First-principles data

At the r2SCAN level, melt-quenched amorphous Si0.95B0.05O0.067N1.272 (remark: a learned potential made the glass) shows an ε(0) of 8.23.
According to r2SCAN, amorphous Si93La7 oxynitride with 92% N (remark: a learned potential made the glass) has an ε(0) of 9.62.
At the r2SCAN level, melt-quenched amorphous Ge42S38Te20 (remark: a learned potential made the glass) shows an ε(0) of 14.6.
At the r2SCAN level, melt-quenched amorphous Sb36Ge22S31Se11 (remark: a learned potential made the glass) shows an ε(0) of 21.3.
According to r2SCAN, amorphous B50Si50 oxynitride with 39% N (remark: a learned potential made the glass) has an ε(0) of 4.53.
According to r2SCAN, melt-quenched amorphous 66.7SiO2–16.7B2O3–16.7K2O (mol%) (remark: a learned potential made the glass) has an ε(0) of 5.28.
According to r2SCAN, melt-quenched amorphous 75SiO2–15.6K2O–9.4Na2O (mol%) (remark: a learned potential made the glass) has an ε(0) of 5.60.
At the r2SCAN level, melt-quenched amorphous 65B2O3–35Al2O3 (mol%) (remark: a learned potential made the glass) shows an ε(0) of 4.61.
At the r2SCAN level, melt-quenched amorphous 75SiO2–18.8B2O3–6.3P2O5 (mol%) (remark: a learned potential made the glass) shows an ε(0) of 3.88.
According to r2SCAN, melt-quenched amorphous 70.1SiO2–26La2O3–3.9B2O3 (mol%) (remark: a learned potential made the glass) has an ε(0) of 11.8.
At the r2SCAN level, melt-quenched amorphous 59.2SiO2–12.4La2O3–22.5TiO2–5.9Al2O3 (mol%) (remark: a learned potential made the glass) shows an ε(0) of 11.5.
According to r2SCAN, melt-quenched amorphous 23.5B2O3–42CaO–34.6SiO2 (mol%) (remark: a learned potential made the glass) has an ε(0) of 7.77.
According to r2SCAN, amorphous Si51Al27Ca22 oxide (remark: a learned potential made the glass) has an ε(0) of 7.02.
According to r2SCAN, melt-quenched amorphous 70.7SiO2–8.7K2O–10.9GeO2–9.8MgO (mol%) (remark: a learned potential made the glass) has an ε(0) of 5.37.
According to r2SCAN, melt-quenched amorphous 52.7Al2O3–47.3BaO (mol%) (remark: a learned potential made the glass) has an ε(0) of 10.8.
According to r2SCAN, melt-quenched amorphous Ge32As16Se52 (remark: a learned potential made the glass) has an ε(0) of 13.1.
At the r2SCAN level, melt-quenched amorphous 43.9La2O3–56.1ZrO2 (mol%) (remark: a learned potential made the glass) shows an ε(0) of 26.6.
At the r2SCAN level, melt-quenched amorphous Si50Se50 (remark: a learned potential made the glass) shows an ε(0) of 8.25.
According to r2SCAN, melt-quenched amorphous 76.5SiO2–10.5La2O3–9.9B2O3–3.1Y2O3 (mol%) (remark: a learned potential made the glass) has an ε(0) of 7.75.
At the r2SCAN level, melt-quenched amorphous 66.7SiO2–20B2O3–13.3P2O5 (mol%) (remark: a learned potential made the glass) shows an ε(0) of 4.15.
At the r2SCAN level, amorphous Si58Al30Zr12 oxynitride with 35% N (remark: a learned potential made the glass) shows an ε(0) of 9.28.
According to r2SCAN, melt-quenched amorphous 10.5Al2O3–89.5TeO2 (mol%) (remark: a learned potential made the glass) has an ε(0) of 18.4.
At the r2SCAN level, amorphous Ge19Se50Te31 (remark: a learned potential made the glass) shows an ε(0) of 13.6.
According to r2SCAN, amorphous N47Si27B15H11 at 2.156 g/cm³ (remark: a learned potential made the glass) has an ε(0) of 6.06.